DFT results

Compound	Case	Functional	Remark	d_min(Mo_molecule–N_inhibitor) [Å]	z-position of the precursor Mo relative to the top heavy atom of the undisturbed layer [Å]	net Bader charge on the adsorbed molecule [e]
OH- and NH-terminated β-Si₃N₄(0001) (6.0 OH/nm², 6.0 NH/nm²)	MoO2Cl2 adsorbed on a full inhibitor layer of bis(dimethylamino)dimethylsilane (bound by SiMe2(NMe2)2 + H* → SiC4H12N* + C2H7N; 2.0 per nm²), 1.50 nm² of surface per supercell	r2SCAN+rVV10	the slab has a lower form	2.39	2.0	-0.20
clean TiN(100) surface	MoO2Cl2 adsorbed on a full inhibitor layer of 1,2,4-triazole (bound by triazole → C2H2N3* + ½ H2; 5.6 per nm²), 1.78 nm² of surface per supercell	r2SCAN+rVV10	-	2.31	2.1	-0.11
a-Ta₂O₅ with a surface OH coverage of 4.7 per nm²	MoO2Cl2 adsorbed on a full inhibitor layer of bis(dimethylamino)dimethylsilane (bound by SiMe2(NMe2)2 + H* → SiC4H12N* + C2H7N; 3.1 per nm²), 1.27 nm² of surface per supercell	r2SCAN+rVV10	one patch of a glass that a learned potential made; the slab has a lower form	2.35	-0.2	-0.22